DFT results

scalar-relativistic Hartree-Fock gives an isolated neutral B–Ag atom pair (lowest-energy state found, zero impact parameter, as a function of c.m. collision energy) (remark: not checked against measurements) a distance of closest approach (at 1000 eV) of 0.3883 Å and a distance of closest approach (at 3000 eV) of 0.2473 Å. PBEsol at r²SCAN's lattice gives the Ge_Ga-O_N associate in GaN (gallium nitride) (charge 0, Cs symmetry, local vibrational mode: the only one, in a phonon gap) (remark: its lab check passed, but had no case like this) a harmonic wavenumber of 340 cm-1. B2GP-PLYP-D3(BJ)//ωB97X-D3(BJ) gives the gas-phase dissociative electron attachment e⁻ + Ta(NEt)F3 → TaF3 + NEt⁻ (remark: not checked against measurements) a thermochemical threshold energy at 0 K of 5.83 eV. LDA on r²SCAN+rVV10 geometries gives a ferroelectric Pca2_1 Hf0.5Zr0.5O2(111) film sandwiched between Ru(0001) electrodes under short-circuit conditions (6 cation planes thick, ordered alloy, hcp Ru strained to fit the film, abrupt single-domain model, polarization counted from cubic fluorite, with 1/2 O added for each outermost cation at its top interface) (remark: not checked against measurements; such voltages were far off in lab checks, mostly with the wrong sign) a built-in voltage (top electron barrier minus bottom, at zero displacement field) of 0.33 V. a collision-limit estimate on r²SCAN-D4//PBE0-D3(BJ) with Lindemann falloff gives the gas-phase reaction MoOCl3 → MoCl3 + O (remark: not checked against measurements) a log10 of an upper bound on the rate constant in s⁻¹ (300 °C, in 100 Pa of N2) of -39.1. harmonic transition-state theory on RPBE//rev-vdW-DF2 predicts that the reaction Ta(HI)N* → TaN* + HI* on N-terminated ε-TaN(10-11) (remark: the saddle is mainly another motion than the bond's breaking; further bonds break past the saddle) has a log10 of the forward rate constant in s⁻¹ (200 °C) of 8.1, a log10 of the forward rate constant in s⁻¹ (300 °C) of 8.9, a log10 of the forward rate constant in s⁻¹ (400 °C) of 9.6 and a log10 of the backward rate constant in s⁻¹ (300 °C, per site at unit coverages) of 7.0. r²SCAN+rVV10 predicts that a Pca2_1 ZrO2 (101) slab in vacuum (8 cation layers) (top and bottom surfaces each with 4 adsorbed H2O per 37 Å² cell, polar direction c) (remark: not checked against measurements; it may have no barrier to the lower form; only metastable) has a mean bond length in cation layer 1 (counted from the polarization's positive face) of 2.128 Å, a mean bond length in cation layer 2 (counted from the polarization's positive face) of 2.134 Å, a mean bond length in cation layer 3 (counted from the polarization's positive face) of 2.138 Å, a mean bond length in cation layer 4 (counted from the polarization's positive face) of 2.129 Å, a mean bond length in cation layer 5 (counted from the polarization's positive face) of 2.136 Å and a mean bond length in cation layer 6 (counted from the polarization's positive face) of 2.131 Å. r²SCAN+rVV10 gives Mo2 cluster on defective freestanding 1L-MoS2, with 1 of every 16 top-face S atoms missing (most favorable stacked or standing-up configuration) a shortest Mo-Mo distance within the cluster of 2.00 Å, a shortest distance to a surface S atom of 2.57 Å, a net Bader charge on the cluster of 0.77 e, a net Hirshfeld spin moment on the cluster of 1.3 μB and an adhesion energy against the free cluster frozen in this shape (positive if bound) of 1.87 eV. r²SCAN-D4//PBE0-D3(BJ) gives the gas-phase reaction RhCl(PF3)2 + NH3 → Rh(NH2)(PF3)2 + HCl (remark: not checked against measurements) a reaction enthalpy at 298 K of 81.8 kJ/mol. transition-state theory on r²SCAN+rVV10 (no better than guessing on published processes) gives the initial uptake of bis(ethylcyclopentadienyl)ruthenium after the inhibitor acetylacetone (enol) (100 Pa; a layer with a one-molecule gap in each cell wherever it stays) on bare Ru(0001) compared with AlN(0001) (0.75 ML NH2 and 0.25 ML NH3 on the top-layer Al sites) (precursor supplied at 10 Pa) (remark: this method missed its lab check on sticking probabilities; first steps on ideal surfaces, not a film's selectivity; this approach missed its lab check on selectivity; uptake on AlN may be too low; uptake on Ru(0001) may be too high) a log10 of the uptake rate on Ru(0001) over that on AlN (150 °C) of 36.6, a log10 of the uptake rate on Ru(0001) over that on AlN (250 °C) of 30.4 and a log10 of the uptake rate on Ru(0001) over that on AlN (350 °C) of 25.9. rev-vdW-DF2 on r²SCAN+rVV10 geometries gives lone Y atom on a substrate-free pristine 1T-PtS2 single layer (remark: the same calculation in r2SCAN+rVV10 missed its lab check) a binding energy (at its deepest site, against the free atom, positive if bound) of 6.01 eV and an energy relative to the free atom (at the transition state for passing through) of -3.19 eV. r2SCAN gives near-interfacial H_i defect in an a-HfO2/a-In2O3 stack (distance to interface 2 = 1.7 Å, in a-In2O3, CN(O) = 1 at q = +1, CN(In) = 2 at q = -1, E_F - E_VBM(a-In2O3) = 0, μ referenced to H2 molecules) (remark: one site in one model; not checked against measurements) a formation energy (charge +1) of -2.93 eV and a formation energy (charge -1) of 3.20 eV. r²SCAN+rVV10 predicts that monoclinic HfO2, space group P21/c, doped with scandium (12.5% of cation sites) and containing 3.12% compensating oxygen vacancies (polar-phase (111) in-plane lattice, ε_∥ = +2%, this phase in its lowest-energy epitaxial orientation, single quasirandom Hf28Sc4O62 supercell) (remark: not checked against measurements) has a shortest edge of the pseudocubic cell of 4.948 Å, a middle edge of the pseudocubic cell of 5.097 Å and a longest edge of the pseudocubic cell of 5.297 Å. r2SCAN gives an O atom (bonded to 4 In; 3.39 Å from the defect) at interstitial H (charge -1; as a hydroxyl; nearest metals In at 2.6 Å, In at 2.7 Å, In at 2.7 Å, In at 2.8 Å and In at 2.9 Å) in amorphous In-Ga-Zn oxide (In:Ga:Zn = 10:1:1) (remark: such values missed their lab check; a learned potential made the glass; it may ionize in a larger cell; metals trap two of the electrons, and in HSE06 such forms are almost never as stable as charge +1) a quadrupole coupling C_Q of ¹⁷O of 2.98 MHz and a field-gradient asymmetry η of 0.52. DLPNO-CCSD(T)/CBS//B3LYP-D4 plus ωB97M-V/SMD solvation with no outer waters and a literature proton hydration energy predicts that the aqueous equilibrium [Al(C4H4O6)(H2O)4]⁺ ⇌ [Al(C4H3O6)(H2O)3] + H2O + H⁺ (ligand, in any protonation state: L-tartrate) (remark: the same calculation in ωB97M-V/SMD missed its lab check; the method's mean absolute error on like measurements is 4.4 log units) has a pKa at 25 °C of 0.4. r²SCAN ΔSCF on r²SCAN+rVV10 geometries gives an N atom (in C12H30HfN3; bonded to 2 C and Hf; one of 3 alike) of the adsorbed product of the step O-H* + Hf(NEt2)4 → O-Hf(NEt2)3* + HNEt2 on α-cristobalite SiO2(101) with 4.9 single silanols per nm² (coverage 0.61 per nm²) (remark: its lab check passed, but had no case like this; the product may have lower forms) a core-level N 1s binding energy (from the vacuum level of the adsorbate-free surface, calibrated to one measured line) of 402.75 eV. r2SCAN predicts that the CsCl-type RuAl(110) / C54 TiSi2(001) junction (listed from the bottom up, matched at 8:5 surface cells, strained by up to 1.1%, each crystal's close-packed rows turned from the last one's by 24°, with a the shortest axis and c the longest) (remark: this method missed its lab check; an idealized interface; it has moments that may be an artifact) has a work of adhesion (between the lower RuAl and the upper TiSi2) of 4.06 J/m². r²SCAN ΔSCF on r²SCAN+rVV10 geometries predicts that a Hf atom (in Cl3Hf; bonded to 3 Cl, and to 2 O of the surface) of reacted HfCl4 (split into Cl3Hf (on Al and O) and Cl (on Al)) on clean a-Al2O3 slab (at a coverage of 0.90/nm²) (remark: not checked against measurements; one small patch, and a learned potential made the glass; other products may be lower; less sure for a transition metal in a compound) has a core-level Hf 4f7/2 binding-energy shift (relative to Hf bonded to 4 Cl in gaseous HfCl4) of -0.75 eV, an initial-state part of the Hf 4f7/2 shift (relative to Hf bonded to 4 Cl in gaseous HfCl4) of 0.05 eV and a final-state (screening) part of the Hf 4f7/2 shift (relative to Hf bonded to 4 Cl in gaseous HfCl4) of -0.80 eV. r²SCAN+rVV10 gives one H2 molecule in bridged organosilica glass (SiCOH) with 25% CH2 and 75% O bridges (simulated as Si32C16O48H32) (at rest in the deepest energy well of a single cell, centered 2.91 Å from the closest atom of the undisturbed matrix, with a closest H–H contact of 2.79 Å) (remark: the glass is a bond-switching model) a harmonic wavenumber of the guest with the glass held still (highest mode) of 4330 cm-1, a harmonic wavenumber of the guest with the glass held still (2nd highest mode) of 270 cm-1, a harmonic wavenumber of the guest with the glass held still (3rd highest mode) of 180 cm-1 and a harmonic wavenumber of the guest with the glass held still (4th highest mode) of 140 cm-1. B2GP-PLYP-D3(BJ)//ωB97X-D3(BJ) gives the gas-phase dissociative ionization e⁻ + MoMe(CO)2 → MoMe(CO)⁺ + CO + 2 e⁻ (remark: not checked against measurements) a thermochemical threshold energy at 0 K of 8.87 eV. r2SCAN predicts that an O atom (bonded to 1 In, 1 Ga and 2 Zn; 2.43 Å from the defect) at interstitial H (charge -1; as H on metal; nearest metals Zn at 1.7 Å, In at 1.9 Å, Zn at 2.6 Å, Zn at 3.4 Å and Ga at 3.4 Å) in non-crystalline InGaZnO4 (remark: such values missed their lab check; a learned potential made the glass; usually not the lowest form at this charge) has a quadrupole coupling C_Q of ¹⁷O of -1.99 MHz and a field-gradient asymmetry η of 0.77. ωB97M-V//ωB97X-D3(BJ) gives dissociative ionization of gaseous AlOCl into AlO + Cl⁺ + 2 e⁻ by electron impact (remark: not checked against measurements) a thermochemical threshold energy at 0 K of 17.35 eV. r²SCAN+rVV10//rev-vdW-DF2 gives the reaction MoO2(NH3)* → MoO2(NH2)* + H* on Mo/N-terminated β-Mo2N(001) (remark: this method puts whole depositions too far uphill) a reaction energy (each species adsorbed separately) of -0.30 eV. r²SCAN-D4//ωB97X-D3(BJ) gives the gas-phase dissociation InMe(NMe3) → InMe + NMe3 (remark: not checked against measurements) a bond dissociation energy at 0 K of 0.51 eV. harmonic transition-state theory on RPBE//rev-vdW-DF2 predicts that the reaction Mo(C6H6)(CO)3* + O* → Mo(cyclo[CCHCHCHCHCH])(CO)3* + OH* on Mo(110) has a log10 of the forward rate constant in s⁻¹ (200 °C, per site at unit coverages) of -11.8, a log10 of the forward rate constant in s⁻¹ (300 °C, per site at unit coverages) of -7.2, a log10 of the forward rate constant in s⁻¹ (400 °C, per site at unit coverages) of -3.9 and a log10 of the backward rate constant in s⁻¹ (300 °C, per site at unit coverages) of 0.2. r2SCAN predicts that an excess Al atom in non-crystalline CaMgSi2O6 (lowest-energy site per supercell, averaged over supercells) (remark: not checked against measurements; a learned potential made the glass) has a transition level above valence band (+3/+1) of 2.99 eV. HSE06 gives the Vac_Ge-F_i associate in Ge (germanium) (at the measured lattice, charge -2, spin 1/2, about C1 symmetry, nucleus: Ge with 4 Ge at 2.46 to 2.52 Å, 2.52 Å from the atom with the most spin) (remark: probably depends on the cell's size; sensitive to the k-mesh; rough, as it's sensitive to the k-mesh; the isotropic part lacks core polarization) an isotropic ⁷³Ge hyperfine coupling a of -22.3 MHz and an axial ⁷³Ge hyperfine coupling b (A∥ = a + 2b) of -2.75 MHz. rev-vdW-DF2 predicts that the reaction Ir(CH3C(O)CC(CH3)O)(acac)* → Ir(acac)* + CH3C(O)CC(CH3)O* on Ir(111) (acac: acetylacetonate) (remark: this method missed its lab check) has an activation barrier from the adsorbed reactant of 0.96 eV. ωB97X-D3(BJ) gives gaseous AuMe(C2H4)⁻ (doublet, anion of: (ethylene)(methyl)gold) a shortest Au-C distance (center to ligand) of 2.096 Å, a longest Au-C distance (center to ligand) of 2.909 Å and a C-Au-C2H4 angle of 163 degrees. scalar-relativistic r²SCAN gives an isolated neutral S–Cd atom pair (in the lowest electronic state located) a highest occupied orbital energy (0.25 Å apart) of -8.11 eV, a highest occupied orbital energy (0.3 Å apart) of -6.37 eV, a highest occupied orbital energy (0.35 Å apart) of -6.14 eV, a highest occupied orbital energy (0.4 Å apart) of -3.02 eV, a highest occupied orbital energy (0.45 Å apart) of -2.18 eV and a highest occupied orbital energy (0.5 Å apart) of -2.35 eV. LC-ωPBE + transition-state theory with a kT/h prefactor gives a Si dangling bond with back-bonds to two Si and one Ge near the interface between SiO2 and Si0.5Ge0.5(001) pseudomorphic to Si (0.8 Å into the Si0.5Ge0.5 from interface 2, total charge 0, reaction: Si• + H2O → Si-OH + H) (remark: one path at one site in one model; the bonds that change differ from those named; the released atom ends up bonded, not free; an end point may not be fully relaxed; not checked against measurements) a log10 of the zero-point-corrected forward rate per second (at 125 °C) of 1.8, a log10 of the zero-point-corrected forward rate per second (at 400 °C) of 6.5, a log10 of the zero-point-corrected reverse rate per second (at 125 °C) of -4.9 and a log10 of the zero-point-corrected reverse rate per second (at 400 °C) of 2.6. harmonic transition-state theory on RPBE//rev-vdW-DF2 predicts that the reaction CHCHCCHC* → CHCCCHC* + H* on Si-terminated C49-TiSi2(021) (axes a < c < b) (remark: the saddle has no imaginary mode on a rigid slab) has a log10 of the forward rate constant in s⁻¹ (200 °C) of -5.2, a log10 of the forward rate constant in s⁻¹ (300 °C) of -1.9 and a log10 of the forward rate constant in s⁻¹ (400 °C) of 0.5.